rhombohedral Pb₈S₆SeTe (#166) (uniaxially strained by -0.5% along [0001]) was studied in DFT (PBE) (remark: doubtful), where its hole mass (harmonic mean over directions) equals 0.146 m_e.